Calculated properties

Formula & Space group & System & Functional & Remark & Result \\
\hline
amorphous InGaZnO4 of low density (5.24 g/cm³) & - & O atom (neighbours Ga at 1.86 Å (which has 4 O), Zn at 1.99 Å (5 O), Zn at 2.06 Å (5 O), In at 2.34 Å (6 O)), defect-free, quenched sample 5 & HSE06 ΔSCF on r²SCAN geometries & not checked against measurements; a learned potential made the glass & O 1s core-level binding energy shift relative to the O average in the defect-free film 0.07 eV \\
bare alpha-Al2O3 (0001) & - & surface O atom (bonded to 3 Al, and to Zr of the adsorbate; 0.1 Å below the adsorbate-free surface's top heavy atom; O-Al 1.82 to 2.02 Å, O-adsorbate Zr 2.14 Å; one of 2 alike) beside intact adsorbed ZrCl4, areal coverage of 0.73 per square nanometer & PBEsol ΔSCF on r²SCAN+rVV10 geometries & its lab check passed, but had no case like this & O 1s core-electron binding energy (CEBE) from the adsorbate-free substrate's vacuum level on a scale anchored to one measured line 536.49 eV; O 1s CLS relative to the substrate component 1.03 eV \\
gas-phase reaction SnMe(OMe)3 → SnMe(OMe)2 + OMe & - & - & a collision-limit estimate on ωB97M-V//PBE0-D3(BJ) & not checked against measurements & log10 of the upper-bound first-order rate constant (s⁻¹) in the high-pressure limit at 200 °C -15.4; log10 of the upper-bound first-order rate constant (s⁻¹) in the high-pressure limit at 300 °C -9.3; log10 of the upper-bound first-order rate constant (s⁻¹) in the high-pressure limit at 400 °C -5.0 \\
Al3Li & #221 & Al vacancy & GGA-PBEsol & not checked against measurements; its lowest form is Li vacancy plus Li on Al's site & binding energy of the complex for Li vacancy and Li on Al's site (positive = bound) -0.01 eV \\
Pt_Mo in free-standing monolayer 2H-MoSe2 & - & - & r²SCAN+rVV10 with spin–orbit coupling & its spin or shape changed in this method; such values missed their lab check & (+/0) charge transition level above the VBM 0.10 eV; (+/0) charge transition level below the CBM 1.36 eV; CTL (+1/0) w.r.t. vacuum -5.38 eV; (0/−) charge transition level above the VBM 1.06 eV; (0/−) charge transition level below the CBM 0.40 eV; CTL (0/-1) w.r.t. vacuum -4.42 eV \\
bixbyite In2O3 & Ia-3 & interstitial C, in the growth that favours it most, with chemical potentials relative to the elements of 0 eV for C & r²SCAN with HSE06 band edges & a lower state may be missing; not checked against measurements & formation energy in the +2 charge state with the Fermi level at the valence band maximum -1.35 eV \\
amorphous oxide with a metal composition of In:Ga:Zn = 4:2:3 & - & In atom (bonded to 5 O; 3.75 Å from the defect) at an O vacancy (charge 0; the missing O was bonded to 1 In, 1 Ga and 2 Zn; nearest metals Ga at 1.7 Å, Zn at 1.9 Å, Zn at 2.0 Å, In at 2.9 Å and Ga at 3.2 Å) & HSE06 on r²SCAN geometries & such values missed their lab check, which had only other elements; a learned potential made the glass & ¹¹⁵In NQCC (C_Q) 216 MHz \\
bare (110) face of RuAl & - & surface Ru atom (bonded to 6 Al and 4 Ru, and to 2 C of the adsorbate; 0.2 Å above the adsorbate-free surface's top heavy atom) beside intact adsorbed hexafluoroacetylacetone (enol), areal coverage of 1.00 per square nanometer & PBEsol ΔSCF on r²SCAN+rVV10 geometries & its lab check passed, but had no case like this & Ru 3d5/2 CLS relative to the substrate component 0.30 eV \\
the product complex of the gas-phase reaction Al(CH3)3 + SiF(OSiH3)3 → Al(CH3)2F + Si(CH3)(OSiH3)3 & - & singlet; second reactant: a molecular model of a fluoride; surface modeled: silica & PW6B95-D3(BJ)//ωB97X-D3(BJ) & not checked against measurements & H_rel (298 K, separated reactants as zero) -146.0 kJ/mol \\
amorphous Ga-Zn oxide (Ga:Zn = 2:1) & - & Ga atom (neighbours O at 1.78, 1.81 and 1.83 Å; nearest metal Zn at 3.01 Å; 1.86 Å from the defect) at an O vacancy (charge +1; the missing O was bonded to 3 Ga; nearest metals Ga at 1.6 Å, Ga at 1.9 Å, Ga at 2.2 Å, Zn at 3.4 Å and Ga at 3.5 Å) & HSE06 on r²SCAN geometries & a learned potential made the glass; this form is never the stable one in HSE06 & spin-up minus spin-down s-electron count in the atomic PAW sphere 0.014 electrons; on-site p spin magnetisation within the PAW radius 0.037 electrons; d spin density integrated over the atom's PAW sphere 0.014 electrons \\
amorphous oxide with a metal composition of In:Ga:Zn = 1:4:1 & - & O atom (bonded to 1 In and 2 Ga at 1.86 to 2.11 Å) (the higher in coupling of 2 such), quenched, defect-free, sample ID 1 & LAK on r²SCAN geometries & such values missed their lab check; a learned potential made the glass & ¹⁷O quadrupole coupling constant (C_Q) 3.67 MHz \\
diamond cubic silicon & - & pair made of interstitial F and a monovacancy, q = +1 & r²SCAN & such values missed their lab check; one k-point can split like atoms by about 0.3 eV; the frozen core may make Si's shifts 10 to 20% too large & initial-state Si 2p core-level binding energy shift relative to the pristine crystal for an atom 2.1 Å from the defect center 1.00 eV; Si 2p binding-energy shift from the defect-free crystal in the initial-state approximation (average of 2 atoms 2.6 Å from the defect center) 0.57 eV; initial-state Si 2p core-level binding energy shift relative to the pristine crystal for an atom 2.7 Å from the defect center 1.17 eV; Si 2p binding-energy shift from the defect-free crystal in the initial-state approximation (average of 2 atoms 3.5 Å from the defect center) 0.10 eV; initial-state Si 2p core-level binding energy shift relative to the pristine crystal for an atom 3.6 Å from the defect center 0.19 eV; Si 2p binding-energy shift from the defect-free crystal in the initial-state approximation (average of 4 atoms 3.7 Å from the defect center) 0.41 eV \\